* Cu2CdO2 [C222]: r²SCAN electron DOS mass 1.20 m0, lightest principal electron mass 0.448 m0, maximum directional electron effective mass 2.471 m0, vertical energy gap from the conduction band edge to the next band up 1.69 eV, valence-band DOS effective mass 0.90 m0, effective hole mass m_h* along the direction of smallest mass 0.251 m0
* Rb2AuSb [Cmcm]: r2SCAN+rVV10 electron DOS mass 0.44 m0, lightest principal electron mass 0.26 m0, maximum directional electron effective mass 0.66 m0, vertical energy gap from the conduction band edge to the next band up 0.43 eV, valence-band DOS effective mass 2.83 m0, effective hole mass m_h* along the direction of smallest mass 1.45 m0
* K2Se3 [Cmc21]: r²SCAN electron DOS mass 0.94 m0, lightest principal electron mass 0.25 m0, maximum directional electron effective mass 6.66 m0, vertical energy gap from the conduction band edge to the next band up 1.10 eV, valence-band DOS effective mass 4.19 m0, effective hole mass m_h* along the direction of smallest mass 1.49 m0
* AsTeBr [C2/m]: r2SCAN+rVV10 electron DOS mass 0.47 m0, lightest principal electron mass 0.19 m0, maximum directional electron effective mass 0.69 m0, vertical energy gap from the conduction band edge to the next band up 1.37 eV, valence-band DOS effective mass 1.42 m0, effective hole mass m_h* along the direction of smallest mass 0.31 m0
* AgHg2AsBr2 [P21]: r²SCAN electron DOS mass 0.16 m0, lightest principal electron mass 0.13 m0, maximum directional electron effective mass 0.19 m0, vertical energy gap from the conduction band edge to the next band up 1.54 eV, valence-band DOS effective mass 3.81 m0, effective hole mass m_h* along the direction of smallest mass 1.30 m0
* Ga4P4Se3S13 [P1]: r2SCAN+rVV10 electron DOS mass 1.97 m0, lightest principal electron mass 0.76 m0, maximum directional electron effective mass 2.65 m0, vertical energy gap from the conduction band edge to the next band up 0.16 eV, valence-band DOS effective mass 1.40 m0, effective hole mass m_h* along the direction of smallest mass 0.98 m0
* CsIO3 [I-43m]: r2SCAN+rVV10 electron DOS mass 1.63 m0, lightest principal electron mass 0.61 m0, maximum directional electron effective mass 0.61 m0, vertical energy gap from the conduction band edge to the next band up 0.00 eV, valence-band DOS effective mass 0.59 m0, effective hole mass m_h* along the direction of smallest mass 0.62 m0
* Ge2TeI2 [P-3m1]: r2SCAN+rVV10 electron DOS mass 3.23 m0, lightest principal electron mass 0.52 m0, maximum directional electron effective mass 4.94 m0, vertical energy gap from the conduction band edge to the next band up 0.06 eV, valence-band DOS effective mass 0.41 m0, effective hole mass m_h* along the direction of smallest mass 0.30 m0
* ordered InI0.5Br0.5 [Amm2]: r2SCAN+rVV10 electron DOS mass 0.42 m0, lightest principal electron mass 0.16 m0, maximum directional electron effective mass 0.49 m0, vertical energy gap from the conduction band edge to the next band up 1.29 eV, valence-band DOS effective mass 0.61 m0, effective hole mass m_h* along the direction of smallest mass 0.13 m0
* ScCr3Se4S2 [P-1]: r²SCAN electron DOS mass 0.30 m0, lightest principal electron mass 0.23 m0, maximum directional electron effective mass 2.35 m0, vertical energy gap from the conduction band edge to the next band up 0.24 eV, valence-band DOS effective mass 0.71 m0, effective hole mass m_h* along the direction of smallest mass 0.32 m0
* KBaP [F-43m]: r2SCAN+rVV10 electron DOS mass 0.92 m0, lightest principal electron mass 0.81 m0, maximum directional electron effective mass 0.81 m0, vertical energy gap from the conduction band edge to the next band up 1.35 eV, valence-band DOS effective mass 9.24 m0, effective hole mass m_h* along the direction of smallest mass 1.71 m0
* SrMg2N2 [P-3m1]: r2SCAN+rVV10 electron DOS mass 1.04 m0, lightest principal electron mass 0.40 m0, maximum directional electron effective mass 0.83 m0, vertical energy gap from the conduction band edge to the next band up 2.21 eV, valence-band DOS effective mass 3.33 m0, effective hole mass m_h* along the direction of smallest mass 1.27 m0
* LiSrAs [Pnma]: r2SCAN+rVV10 electron DOS mass 0.66 m0, lightest principal electron mass 0.23 m0, maximum directional electron effective mass 1.32 m0, vertical energy gap from the conduction band edge to the next band up 0.47 eV, valence-band DOS effective mass 0.55 m0, effective hole mass m_h* along the direction of smallest mass 0.27 m0
* W2SBr2 [Cmcm]: r2SCAN+rVV10 electron DOS mass 2.30 m0, lightest principal electron mass 0.79 m0, maximum directional electron effective mass 16.15 m0, vertical energy gap from the conduction band edge to the next band up 0.16 eV, valence-band DOS effective mass 1.83 m0, effective hole mass m_h* along the direction of smallest mass 0.23 m0
* BaSn2O3 [R-3m]: r²SCAN electron DOS mass 0.71 m0, lightest principal electron mass 0.37 m0, maximum directional electron effective mass 0.58 m0, vertical energy gap from the conduction band edge to the next band up 0.00 eV, valence-band DOS effective mass 0.20 m0, effective hole mass m_h* along the direction of smallest mass 0.13 m0
* AlCrTe2 [I-42d]: r2SCAN+rVV10 electron DOS mass 0.39 m0, lightest principal electron mass 0.26 m0, maximum directional electron effective mass 0.92 m0, vertical energy gap from the conduction band edge to the next band up 0.28 eV, valence-band DOS effective mass 7.49 m0, effective hole mass m_h* along the direction of smallest mass 3.46 m0
* CuBr-IV [P4/nmm]: r²SCAN electron DOS mass 0.27 m0, lightest principal electron mass 0.27 m0, maximum directional electron effective mass 0.30 m0, vertical energy gap from the conduction band edge to the next band up 3.11 eV, valence-band DOS effective mass 3.07 m0, effective hole mass m_h* along the direction of smallest mass 1.41 m0 [experiment: CuBr (F-43m): hole mass = 1.4 m_e (from emission band temperature shift, exciton-electron collision emission); CuBr (phase not stated): electron mass = 0.21 m_e (weighted average over directions)]
* InI [Fm-3m]: r2SCAN+rVV10 electron DOS mass 0.68 m0, lightest principal electron mass 0.29 m0, maximum directional electron effective mass 0.29 m0, vertical energy gap from the conduction band edge to the next band up 1.27 eV, valence-band DOS effective mass 0.60 m0, effective hole mass m_h* along the direction of smallest mass 0.24 m0
* ordered BiI0.5Cl0.5 [C2/m]: r2SCAN+rVV10 electron DOS mass 0.23 m0, lightest principal electron mass 0.18 m0, maximum directional electron effective mass 0.44 m0, vertical energy gap from the conduction band edge to the next band up 0.35 eV, valence-band DOS effective mass 0.45 m0, effective hole mass m_h* along the direction of smallest mass 0.22 m0
* ordered Sn0.5Si0.5N [Cmce]: r²SCAN electron DOS mass 0.50 m0, lightest principal electron mass 0.22 m0, maximum directional electron effective mass 1.13 m0, vertical energy gap from the conduction band edge to the next band up 1.07 eV, valence-band DOS effective mass 2.51 m0, effective hole mass m_h* along the direction of smallest mass 0.51 m0
* Hg2GeSe4 [I-4]: r²SCAN electron DOS mass 0.11 m0, lightest principal electron mass 0.11 m0, maximum directional electron effective mass 0.13 m0, vertical energy gap from the conduction band edge to the next band up 1.69 eV, valence-band DOS effective mass 1.80 m0, effective hole mass m_h* along the direction of smallest mass 0.71 m0
* Lu2MgSe4 [Fd-3m]: r2SCAN+rVV10 electron DOS mass 0.38 m0, lightest principal electron mass 0.40 m0, maximum directional electron effective mass 0.40 m0, vertical energy gap from the conduction band edge to the next band up 0.54 eV, valence-band DOS effective mass 2.06 m0, effective hole mass m_h* along the direction of smallest mass 0.89 m0
* NaZn2GaO4 [Pmn21]: r²SCAN electron DOS mass 0.28 m0, lightest principal electron mass 0.28 m0, maximum directional electron effective mass 0.29 m0, vertical energy gap from the conduction band edge to the next band up 4.04 eV, valence-band DOS effective mass 2.89 m0, effective hole mass m_h* along the direction of smallest mass 1.65 m0
* W2MoTe2Se4 [Amm2]: r2SCAN+D4 electron DOS mass 0.80 m0, minimum energy separation to the next conduction band for states near the CBM 0.42 eV, lightest principal electron mass 0.69 m0, maximum directional electron effective mass 0.81 m0, vertical energy gap from the conduction band edge to the next band up 0.59 eV, valence-band DOS effective mass 2.32 m0